Calculated properties

crystal  space group  system  method  result  measured
tetragonal In2AlPSb2 (1 0 0)  I-4m2, No. 119  thickness t = 8.8 Å  LDA  ionization potential 4.88 eV  -
ZrMoAl6  P4/mmm  neutral Mo vacancy, 32-atom cell  PBEsol  density of states within about 0.4 eV of the Fermi level 0.319 states/eV per atom  -
hexagonal Zr3Ti2Sb3  P6_3/mcm, No. 193  tungsten substituting for titanium (W_Ti), site fraction 1/8  r²SCAN+rVV10  substitution energy 2.15 eV  -
MoNi2Zn  P4/mmm  (110) surface, 7.4 Å film  LDA  density of states within about 0.2 eV of the Fermi level 0.721 states/eV per atom  -
ω-Ti (10-11)  -  thickness t = 11.4 Å  spline MEAM (force field)  surface energy 1.60 J/m²  Ti (phase not stated): mean surface energy 1.7 J/m² (high temperature, printed temperature unit doubtful)
tetragonal SrCuCrAs2 (1 0 0)  I-4m2, No. 119  thickness t = 4.0 Å  r²SCAN+rVV10  net magnetic moment 0.60 μB per atom  -
Rb2MgCl2Br2  I4/mmm  -  r²SCAN+rVV10  hole mass (harmonic mean over directions) 1.980 m_e  -
tetragonal LaYAgAl  P4mm, No. 99  lead substituting for aluminum (Pb_Al), site fraction 1/8  TM  density of states within about 0.4 eV of the Fermi level 0.731 states/eV per atom  -
zinc blende AlP  -  -  B3LYP+SOC  longitudinal speed of sound in a polycrystal 8.256 km/s; transverse speed of sound in a polycrystal 4.849 km/s; elastic Debye temperature 580.1 K  Debye temperature 687 K (300 K)
La4SbSe2S  Imma  -  WC  density of states within about 0.4 eV of the Fermi level 0.541 states/eV per atom  -
NiCuZnAl  F-43m  (110) surface, 4.1 Å film  vdW-DF3-opt1  density of states within about 0.2 eV of the Fermi level 0.585 states/eV per atom  -
B2 CoAl  -  cadmium substituting for cobalt (Cd_Co), site fraction 1/16  PBEsol  lattice constant a 2.854 Å; mean distance from the doped site to its 8 nearest neighbours 2.593 Å; change in volume per atom 3.421 %  -